First-principles data

clean Ru(0001) surface, surface Ru atom (bonded to H and 9 Ru, and to Ge of the adsorbate; 0.1 Å above the adsorbate-free surface's top heavy atom; one of 3 alike) beside reacted GeH4 (split into GeH (on Ru) and 3 × H (on Ru)), adsorbed at a surface density of 0.99 × 10¹⁴ per cm²; r²SCAN ΔSCF on r²SCAN+rVV10 geometries (remark: its lab check passed, but had no case like this; other products may be lower); Ru 3d5/2 binding energy (referenced to the Fermi level, calibrated to one measured line): 279.66 eV; Ru 3d5/2 CLS relative to the substrate component: -0.33 eV; ΔBE_initial(Ru 3d5/2) vs. substrate peak: -0.32 eV; final-state contribution to the Ru 3d5/2 core-level shift relative to the substrate peak: -0.01 eV